DFT results

Within r2SCAN on HSE06 geometries, Mg on Si's site next to interstitial F in 4H-SiC (P63mc) (4H polytype, charge +1, spin 1, on the quasi-cubic site of Si, about Cs symmetry, nucleus: Si with 4 C at 1.85 to 1.89 Å, 1.85 Å from the atom with the most spin, mean of 2 alike, the lower in isotropic coupling's size of 2 such) is found to have a Voronoi atomic spin population ρ of -0.002 electrons.
A Ga_As-H_i pair in gallium monoarsenide (charge 0, spin 1/2, about Cs symmetry, nucleus: Ga with 3 As at 2.43 to 2.45 Å, 1 Ga at 2.57 Å and 1 H at 2.74 Å, 2.57 Å from the atom with the most spin) was studied in r2SCAN on HSE06 geometries, where its Voronoi atomic spin population ρ equals 0.191 electrons.
The Mn_La defect in hexagonal lanthanum sesquioxide (charge 0, spin 2, about C1 symmetry, nucleus: La with 7 O at 2.35 to 2.73 Å, 3.38 Å from the atom with the most spin, mean of 2 alike) was studied in r2SCAN on HSE06 geometries, where its Voronoi atomic spin population ρ equals 0.002 electrons.
Within DD-PBE0 on HSE06 geometries, a Si_Hf-V_Hf pair in hafnon (hafnium(IV) silicate) (charge -1, spin 1/2, about C1 symmetry, nucleus: Si with 4 O at 1.59 to 1.67 Å, part of the defect, 3.94 Å from the atom with the most spin) is found to have a Voronoi atomic spin population ρ of 0.000 electrons.